LAK with a full core hole on r2SCAN geometries predicts that an O atom (neighbours Ga at 1.85 Å (which has 4 O), Ga at 1.96 Å (5 O), In at 2.16 Å (5 O)) in InGaZnO4 in the amorphous state (defect-free, quenched sample 1, 1 eV broadening, energy scale calibrated to ZnO's measured peak) (remark: such values missed their lab check; a learned potential made the glass) has a photon energy at which the O K-edge absorption cross section first reaches 0.25 Mb of 532.37 eV, a center of gravity of the O K-edge absorption from 528 to 548 eV of 538.56 eV, an E_peak (O K-edge XAS, peak 1 of 2) of 534.2 eV and an energy of the 2nd of 2 maxima in the oxygen K-edge X-ray absorption spectrum of 543.4 eV.